Calculated properties

1. CoZn₃ (P4₂/mnm): PBEsol mean density of states in a window of roughly ±0.4 eV centred on E_F 0.399 states/eV per atom, spin polarization near the Fermi level 3.23 %, largest atomic spin magnetic moment 0.126 μB
2. NbO₂ (niobium dioxide) (Pa3̄): PBEsol mean density of states in a window of roughly ±0.4 eV centred on E_F 0.813 states/eV per atom